Calculations on a surface Cu atom (bonded to 9 Cu, and to I of the adsorbate; level with the adsorbate-free surface's top heavy atom; one of 6 alike) beside reacted BI3 (split into BI (on Cu) and 2 × I (on Cu)) on clean Cu(111) (at a coverage of 1.14/nm²) with RPBE ΔSCF on r2SCAN+rVV10 geometries (remark: its lab check passed, but had no case like this; other products may be lower) yield a Cu 2p3/2 binding energy (referenced to the Fermi level, calibrated to one measured line) of 932.69 eV and a XPS chemical shift of Cu 2p3/2 from the substrate component of -0.12 eV.
Calculations on the Σ3 (111)[1-10] symmetric tilt CSL boundary in CsCl-type RuAl with Al substituted by Sn (A = 0.62 nm² per solute) with PBEsol (remark: not checked against measurements) yield a ΔE_seg for the lowest-energy segregation site, bulk RuAl substitutional reference (negative = attractive) of -0.28 eV.
With RPBE on r2SCAN geometries, we obtain for La on Ta's site in TaN (space group P-6m2) (remark: not checked against measurements; a structure wasn't relaxed in its final electronic state; may not be converged with the cell's size) a solution energy of La relative to bulk La and bulk Ta of 4.44 eV.
With harmonic transition-state theory on RPBE//rev-vdW-DF2, we obtain for the reaction Ta(CH3)3Cl2* → Ta(CH3)2Cl2* + CH3* on Al-terminated Al3Ta(110) precovered with 3.6 CH3CH(CH2)CH3 per nm² (cell cross-section 1.4 nm^2) (remark: may be too fast, as any rise to the separated fragments isn't counted; DFT didn't follow the whole path) a log10 γ (reaction probability per gas-phase collision with the surface, no blocking by the layer, 300 °C) of -27.8.
With LC-ωPBE-D3(BJ)/SMD//B3LYP-D4, we obtain for SiF3-CH2SiH3 Si-C bond oxidation by peracetic acid (PAA) in water, cluster model of SiC or SiCO (extra explicit H2O: 3, etchant: 1 mol/L, reaction type: multistep oxidation) (remark: this method missed its lab check) a Gibbs free energy barrier at 25 °C (largest rise from the reactants or any preceding minimum) of 147.3 kJ/mol and a log10 k (Eyring, per bond, k in s⁻¹, 25 °C, 1 M etchant) of -13.0.
Calculations on an O atom (bonded to 2 Ga and 1 Zn; 3.48 Å from the defect) at interstitial H (charge -1; as a hydroxyl; nearest metals Zn at 2.3 Å, Zn at 2.4 Å, Ga at 2.6 Å, Zn at 2.6 Å and In at 3.0 Å) in amorphous In-Ga-Zn oxide (In:Ga:Zn = 1:3:6) with r²SCAN (remark: not checked against measurements; a learned potential made the glass; metals trap two of the electrons, and in HSE06 such forms are almost never as stable as charge +1; includes a lasting rearrangement of the glass; without the cell's charged background, about 0.2 eV higher per unit of positive charge; with the core hole its sign may differ) yield an initial-state chemical shift of the O 1s binding energy from its mean in the defect-free film of 0.21 eV and a change in the atom's initial-state O 1s binding energy on introducing the defect of -0.34 eV.
Calculations on the gas-phase ligand-exchange reaction GaF3 + SiCl(CH3)3 → GaClF2 + SiF(CH3)3 with transition-state theory with Eckart tunneling on PBE0-D3(BJ)//ωB97X-D3(BJ) (remark: not checked against measurements; overstated, as the saddle lies below the reactants) yield a log10 k_HPL at 100 °C (k in cm³/molecule/s) of -11.0, a log10 k_HPL at 200 °C (k in cm³/molecule/s) of -11.8, a log10 k_HPL at 300 °C (k in cm³/molecule/s) of -12.2 and a log10 k_HPL at 400 °C (k in cm³/molecule/s) of -12.6.
Calculations on interstitial Ni in cristobalite-like GeSe2 (space group I-42d) with HSE06 (remark: a lower state may be missing; a further charge may be stable; this method missed its lab check) yield a lowest stable charge state of -1 e.
With r2SCAN with HSE06 band edges, we obtain for the platinum interstitial in AlGa3P4 (space group P-43m) (ordered compound, μ_i set to the pure elements) (remark: a lower state may be missing; not checked against measurements) a defect formation energy at mid-gap of 1.86 eV and a ground-state defect charge for E_F − E_V = E_g/2 of 0.00 e.
With rev-vdW-DF2, we obtain for the band of the antisymmetric deformation of CH3 bonded to C (mixed with the bend of CH bonded to two C and Ru; 2 modes per cell) at the reacting site after the step Ru(EtCp)2 → C14H17Ru* + H* (Ru(EtCp)2 dissociates at a C-H bond of an ethyl's CH3) on clean Ir(111) (supercell cross-section 1.0 nm²) (remark: such values missed their lab check in r2SCAN+rVV10; the product may have lower forms) an intensity-weighted mean harmonic frequency of 1433 cm⁻¹.
Calculations on cobalt replacing gallium in cubic AsGa (charge -1, spin 3/2, about Td symmetry, nucleus: As with 1 Co at 2.42 Å and 3 Ga at 2.43 Å, 2.42 Å from the atom with the most spin, mean of 4 alike) with DD-PBE0 on HSE06 geometries yield a ⁷⁵As NQCC of -67.7 MHz and a spin density integrated over the atom's Voronoi cell of 0.067 electrons.
With r2SCAN molecular dynamics, we obtain for a recoiling W atom in WSe2 (2H polytype, bonded to 6 Se, 150-atom cell at 0 K, at r2SCAN+rVV10's lattice, kicked about 3° off the line of one of its bonds, away from that neighbour, 42° from pointing at a bonded neighbour, 47° from the c axis, on a line that passes 1.4 Å from the Se atom 3.9 Å ahead) (remark: not checked against measurements; run without spin, though a magnetic state lies lower) a total formation energy of the relaxed defects left by a recoil of 24.8 eV of 9.78 eV.
With rev-vdW-DF2, we obtain for the band of the O-H stretch of hydrogen-bonded OH bonded to two Al (the 2nd highest in wavenumber of 4 such; one mode per cell) at the reacting site after the step O-H* + (O)2HfCl2* → (O)3HfCl* + HCl (earlier: HfCl4 binds at O-H and loses Cl as HCl, then the grafted group loses Cl as HCl to another O-H) on hydroxylated α-Al2O3(0001), with 15.3 bridging OH per nm² (1.4 nm² cell) (remark: such values missed their lab check in r2SCAN+rVV10; the product may have lower forms) a harmonic normal-mode frequency of 3623 cm⁻¹.
Calculations on strontium replacing hafnium paired with titanium replacing hafnium in HfO4Zr (space group Pc) (polar orthorhombic phase, Hf and Zr in alternate (001) planes, charge -1, spin 1/2, about C1 symmetry, nucleus: Sr with 8 O at 2.33 to 3.02 Å, part of the defect, 2.33 Å from the atom with the most spin) with r2SCAN on HSE06 geometries (remark: this charge is never the stable one) yield a spin density integrated over the atom's Voronoi cell of 0.021 electrons.
With harmonic transition-state theory on rev-vdW-DF2, we obtain for the reaction SiCl3N(C(CH3)(NCH(CH3)2))(CH(CH3)2)* → iPr-amd* + SiCl3* on Ni/Si-terminated NiSi(010) (axes b < a < c) (iPr-amd: N,N'-diisopropylacetamidinate) (remark: this method missed its lab check on barriers; a lower, chelated state may have been missed; the path may rise further; only an estimate, as no saddle converged) a log10 k_f(200 °C) in s⁻¹ of 1.7, a log10 k_f(300 °C) in s⁻¹ of 3.5 and a log10 k_f(400 °C) in s⁻¹ of 4.8.
Calculations on the reaction Mo(C6H6)2(g) + 2/3 Si3H8(g) → MoSi2(s) + C6H6(g) + 3 C2H2(g) + 8/3 H2(g) with rev-vdW-DF2 (remark: this method missed its lab check, putting depositions too far uphill) yield a ΔE_rxn (electronic) of 3.76 eV, a reaction Gibbs energy at 200 °C with all gaseous species at partial pressures of 1 bar of 0.05 eV, a reaction Gibbs energy at 300 °C with all gaseous species at partial pressures of 1 bar of -0.64 eV and a reaction Gibbs energy at 400 °C with all gaseous species at partial pressures of 1 bar of -1.34 eV.